When the (11-27) twin boundary in WC-type TaN is calculated with r²SCAN + Landauer transport (remark: this method missed its lab check on pure metals' clean boundaries; sensitive to the cell, as the crystal has few channels), the specific resistance is 84.3 fΩ m², the mean electron reflection probability is 67.2 % and the Landauer conductance per area is 0.007969 ×10¹⁵ S/m².

We ran r²SCAN + Landauer transport on the Σ67 (337)[1-10] symmetric tilt grain boundary in rock-salt HfN (remark: this method missed its lab check on pure metals' clean boundaries; may not be converged) and found that its specific resistance is 2.25 fΩ m², its mean electron reflection probability is 72.0 % and its Landauer conductance per area is 0.3205 ×10¹⁵ S/m².

When the antiphase boundary on (2 3 1) with displacement vector 1/2[1 -1 1] in CsCl-type ScAl is calculated with PBEsol + Landauer transport (remark: the same calculation in r2SCAN missed its lab check on pure metals' clean boundaries), the specific resistance is 3.14 fΩ m², the mean electron reflection probability is 54.6 % and the Landauer conductance per area is 0.1735 ×10¹⁵ S/m².